Simulation summary

[PBE+D3(BJ)] Sc2Te3 (scandium telluride) (R-3m): density ρ = 5.525 g/cm3, mean nearest-neighbour distance = 2.859 Å, cell parameter a = 4.060 Å, cell length c = 29.85 Å, mean bond length between the Sc site and its 6 nearest neighbours = 2.914 Å [measured: Sc2Te3 (phase not stated): density 5.29 g/cm³]
[DFT (PBE)] RhCoAl2 intermetallic (P4/mmm), -0.75% uniaxial strain parallel to [100]: wavenumber of the lowest-lying optical phonon at the Brillouin zone centre (negative if imaginary) = 164.5 cm⁻¹
[DFT (PBEsol)] MoF3 (R-3c): max. atomic spin moment ms = 2.368 μB [measured: ordered moment 3 μB (rhombohedral VF3 type, for Mo, approximate, neutron diffraction)]
[vdW-DF-C09] Ga1 In7 Se7 Te1 (P3m1): formation enthalpy = -0.46 eV per atom
[DFT (PBEsol)] Fe3Co2Mn intermetallic (Cmmm): magnetic moment = 2.15 Bohr magnetons per atom
[DFT (PBE)] Ga1 In1 S1 Te1 (Pm), +2.4% (001) biaxial strain, out-of-plane dimension fixed: mean nearest-neighbour distance = 2.572 Å, shortest Ga nearest-neighbour distance = 2.397 Å, maximum distance from Ga to its first-shell neighbors = 2.713 Å
[DFT (PBE)] WAs2 (tungsten arsenide) (C2/m), -1.6% biaxial strain parallel to (010): maximum distance from As to its first-shell neighbors = 2.971 Å, εzz (z normal to the (010) plane) = 1.346 %
[SevenNet-0 (machine-learned potential)] Cu1 P1 Te2 (P-4m2): wavenumber of the lowest-lying optical phonon at the Brillouin zone centre (negative if imaginary) = 50.29 cm⁻¹
[DFT (PBEsol)] Bi1 Sb1 Se4 Tl2 (C2/m), -2% biaxial strain parallel to (010): volume per atom = 27.4 Å3/atom
[PBE0@PBE] Ge3 Si1 (R3m), -1.5% biaxial strain parallel to (0001): calculated lowest direct bandgap = 1.833 eV
[DFT (PBE)] WVC2 (tungsten vanadium carbide) (Pmm2), -0.75% biaxial strain parallel to (100): calculated energy band gap = 0.00 eV
[r²SCAN+D3(BJ)] La2S2Se (P-3m1) (remark: doubtful: it includes the strain energy of another functional's geometry): formation enthalpy = -1.94 eV per atom